compound	system	functional	remark	result
one Ta adatom at the A step of Os(0001), the step with a square microfacet	-	transition-state theory on r²SCAN+rVV10	this method missed its lab check on barriers	on-terrace surface-diffusion hopping rate per path at 25 °C 140 s⁻¹; on-terrace surface-diffusion hopping rate per path at 100 °C 16000 s⁻¹; on-terrace surface-diffusion hopping rate per path at 250 °C 3.4e+06 s⁻¹; on-terrace surface-diffusion hopping rate per path at 400 °C 6.8e+07 s⁻¹
fluorinated beta-Ga2O3(010), 11.6 F/nm²	ligand transfer F* + Hhfac → hfac* + HF, which hands hfac to a top Ga atom (originally bonded to 3 F and 2 O), surface unit cell of 1.37 nm²	HSE06-D3(BJ)//r²SCAN+rVV10	not checked against measurements; the surface is metastable, as it has a lower form	most strongly bound state energy found, relative to the isolated reactants -1.93 eV; ΔE_rxn from the most strongly bound state found to the separated products 1.00 eV